DFT results

* Mg2PBr [R-3m]: DFT-r2SCAN electron effective mass 0.34 mₑ
* Tl2TiCl6 [Fm-3m]: r²SCAN+rVV10 electron effective mass 2.10 mₑ
* CeTa3O9 [C2/m]: r²SCAN+U electron effective mass 0.84 mₑ
* CaSF [Cmce]: DFT-r2SCAN electron effective mass 0.62 mₑ